Crystal & System & Functional & Remark & Enthalpy of mixing from the two-dimensional end members TaSnS$_4$ and TaSnSe$_4$ of the same structure type [meV atom⁻¹] \\
\hline
Ta2Sn2Se3S5 & sheet & PBE & doubtful: it includes the strain energy of another functional's geometry & -7.260 \\